## β-MoGe2 (space group I4/mmm), Ag substituting for Ge, 1 in 18
PET-OMat-S (machine-learned potential) results
energy of substitution: 1.79 eV

## ordered SnS$_{1.2}$Se$_{0.8}$ (space group Cm, monoclinic), substitutional Al impurity at the Sn site (Al$_{Sn}$) (next to 6 S), 1 in 10
PET-OMat-S+D3(BJ) (machine-learned potential) results
energy of substitution: -0.84 eV